Calculated properties

MACE-MPA-0 (machine-learned potential) predicts that Ti2PtNiGe2 (space group R3m) has an E$_{form}$ of -0.7 eV atom⁻¹.
r2SCAN meta-GGA predicts that Ba$_{2}$CaNbS$_{6}$ (space group C2/m, No. 12) has an E$_{form}$ of -1.8 eV atom⁻¹.
BEEF-vdW predicts that Ti2TeSe (space group P-6m2) has an E$_{form}$ of -0.8 eV atom⁻¹.
RPA@r2SCAN predicts that Nb2MoIr (space group Fm-3m) (remark: doubtful: it includes the strain energy of another functional's geometry) has an E$_{form}$ of -0.3 eV atom⁻¹.
vdW-DF3-opt1 gives Ta$_{2}$W$_{2}$S$_{7}$Te (space group P3m1, No. 156) an E$_{form}$ of -1.0 eV atom⁻¹.
r2SCAN meta-GGA gives MgAlGaHfO$_{6}$ (space group R3, No. 146) an E$_{form}$ of -3.1 eV atom⁻¹.
PET-OMat-S (machine-learned potential) predicts that Ba$_{2}$AgHg$_{4}$Sb$_{3}$ (space group P$\bar{4}$m2, No. 115) (remark: doubtful: it relaxed to a cell whose proportions differ from the given one's by over 8%) has an E$_{form}$ of -0.4 eV atom⁻¹.
r2SCAN meta-GGA gives Ga$_{6}$Se$_{3}$S$_{2}$ (space group R$\bar{3}$m, No. 166) an E$_{form}$ of -0.4 eV atom⁻¹.
r2SCAN+D3(BJ) predicts that C$_{3}$H$_{3}$N$_{7}$O$_{3}$ (space group P$\bar{1}$, No. 2) has an E$_{form}$ of 0.0 eV atom⁻¹.
AM05 predicts that Ti$_{3}$Fe$_{4}$Ga (space group P4/mmm, No. 123) (remark: doubtful: it includes the strain energy of another functional's geometry) has an E$_{form}$ of -0.4 eV atom⁻¹.
PET-OMat-S (machine-learned potential) predicts that Pd$_{3}$PtNi$_{6}$ (space group Cm, No. 8) (Cm atomic arrangement with 36% mixed pairs) has an E$_{form}$ of 0.0 eV atom⁻¹.
BEEF-vdW predicts that Pb$_{7}$STe$_{6}$ (space group C2/m, No. 12) (remark: doubtful: it includes the strain energy of another functional's geometry) has an E$_{form}$ of -0.4 eV atom⁻¹.
mBEEF predicts that HfTa$_{3}$CN$_{2}$ (space group Imm2, No. 44) (remark: doubtful: it includes the strain energy of another functional's geometry) has an E$_{form}$ of -0.9 eV atom⁻¹.
r2SCAN meta-GGA predicts that Y$_{6}$MoO$_{12}$ (space group R$\bar{3}$, No. 148) has an E$_{form}$ of -3.6 eV atom⁻¹.
vdW-DF-C09 predicts that MoFe$_{7}$ (space group P$\bar{6}$m2, No. 187) (remark: doubtful: it includes the strain energy of another functional's geometry) has an E$_{form}$ of 0.0 eV atom⁻¹.
GAM predicts that Ag$_{2}$ZnSiO$_{4}$ (space group C2/m, No. 12) has an E$_{form}$ of -1.1 eV atom⁻¹.